PtAgCu5Al (space group R3m, No. 160), (11-20) face, d_slab = 8.3 Å; HSE06 hybrid DFT (remark: doubtful: it includes the strain energy of another functional's geometry); surface energy 1.3 J m⁻²
CsHf2Br9 (space group P2/c), Se substituting for Br (site 2 of 5), 1 in 36; DD-PBE0; calculated electronic gap between occupied and empty levels 3.227 eV; total spin magnetic moment of the cell 1 Bohr magnetons; maximum site-projected spin moment 0.536 Bohr magnetons